Simulation summary

DFT-r2SCAN run on zinc-blende GaP [F-43m] finished: VRH shear modulus G = 56.07 GPa, VRH Young's modulus = 139.4 GPa, elastic stiffness coefficient c11 = 143.2 GPa, elastic stiffness coefficient c12 = 64.18 GPa, elastic stiffness coefficient c44 = 70.89 GPa, ν_VRH = 0.243; vs lab value: shear modulus 58 GPa (zincblende, isotropic polycrystal average), Young's modulus 140 GPa, C11 141.2 GPa (zincblende, single crystal, 300 K, n-type, 1-8e16 cm-3), C12 62.53 GPa (single crystal, 300 K), C44 70.47 GPa (single crystal, 300 K), Poisson's ratio 0.307 (zincblende)
EAM (force field) run on Au₂PtPd [P6̄m2, no. 187], (1+1) SL finished: VRH shear modulus G = 37.31 GPa, VRH Young's modulus = 105.1 GPa, elastic stiffness coefficient c11 = 247.9 GPa, elastic stiffness coefficient c12 = 175.2 GPa, elastic stiffness coefficient c13 = 148.4 GPa, elastic stiffness coefficient c33 = 273.2 GPa
PET-OMat-S (machine-learned potential) run on SnTiO₄ [Cmmm, no. 65], (1+1) SL finished: VRH shear modulus G = 92.51 GPa, VRH Young's modulus = 238.3 GPa, ν_VRH = 0.288, longitudinal acoustic velocity (polycrystalline average) = 7.534 km/s, isotropic aggregate VS = 4.112 km/s, elastic-constant Debye temperature TD = 602.1 K
SevenNet-0 (machine-learned potential) run on NbTaTiHfN₄ [P2/m, no. 10], (1+1) SL finished: VRH shear modulus G = 84.05 GPa, VRH Young's modulus = 229.2 GPa, highest zone-center phonon frequency of the computed cell = 518.5 1/cm, ν_VRH = 0.363, longitudinal acoustic velocity (polycrystalline average) = 6.040 km/s, isotropic aggregate VS = 2.800 km/s
PET-OMat-S (machine-learned potential) run on RuCr₂NbC₂ [P4mm, no. 99] finished: VRH shear modulus G = 88.10 GPa, VRH Young's modulus = 236.2 GPa, elastic stiffness coefficient c11 = 344.7 GPa, elastic stiffness coefficient c12 = 300.3 GPa, elastic stiffness coefficient c13 = 131.4 GPa, elastic stiffness coefficient c33 = 414.7 GPa
GFN1-xTB (tight binding) run on Ga₂Al₂P₂AsSb [C2, no. 5], (1+1) SL finished: VRH shear modulus G = 30.66 GPa, VRH Young's modulus = 79.90 GPa, highest zone-center phonon frequency of the computed cell = 399.4 1/cm, ν_VRH = 0.303, Vickers hardness (empirical model) = 4.630 GPa, longitudinal acoustic velocity (polycrystalline average) = 5.168 km/s
PET-OMAD-S (machine-learned potential) run on GaCuSeS [P4̄, no. 81], (2+2) SL finished: VRH shear modulus G = 31.20 GPa, VRH Young's modulus = 82.13 GPa, ν_VRH = 0.316, longitudinal acoustic velocity (polycrystalline average) = 4.761 km/s, isotropic aggregate VS = 2.468 km/s, elastic-constant Debye temperature TD = 304.0 K
DFT-PBE run on SrCaH4 [P4/mmm], 1 + 1 superlattice finished: VRH shear modulus G = 28.05 GPa, VRH Young's modulus = 67.79 GPa, ν_VRH = 0.208, longitudinal acoustic velocity (polycrystalline average) = 5.645 km/s, isotropic aggregate VS = 3.426 km/s, elastic-constant Debye temperature TD = 454.5 K